| Crystal | Space group | Case | Functional | Mean ρ$_0$ × λ over crystal directions [10⁻¹⁶ Ω m²] | ab-plane ρ × λ [10⁻¹⁶ Ω m²] | Bulk resistivity × MFP, c direction [10⁻¹⁶ Ω m²] | Hill-averaged Poisson ratio | Longitudinal acoustic velocity (polycrystalline average) [km/s] | Polycrystalline transverse sound velocity [km/s] |
|---|---|---|---|---|---|---|---|---|---|
| Ir1 Pd1 | P4/mmm | 1:1 superlattice | DFT-PBEsol | 4.804 | 4.907 | 4.613 | 0.304 | 5.205 | 2.764 |